Simulation summary

Formula	Symmetry	measured	Method	ΔEf [eV atom⁻¹]
Pt4ZrS5Se5	P3m1, No. 156	-	r²SCAN+D3(BJ)	-0.7
rock-salt GaP	Fm-3m, No. 225	GaP (sphalerite, F-43m): formation enthalpy = -24.8 kcal/mol (298 K, from cell with red phosphorus, emf)	DFT (r2SCAN)	0.0
Nb5Pb3	Cmmm	-	PET-MAD-S 1.6 (machine-learned potential)	0.2
BaSnS2	Pm	-	PET-MAD-S 1.6 (machine-learned potential)	-1.5